r²SCAN run on SrPtSbO6 [P312] finished: quadrupole coupling size (Sb) = 86.8 MHz, highest NQR line (Sb) = 26.0 MHz, field gradient Vzz (O) = 9.55 ×10²¹ V/m², field gradient's asymmetry (O) = 0.96, quadrupole coupling size (O) = 5.91 MHz, highest NQR line (O) = 1.57 MHz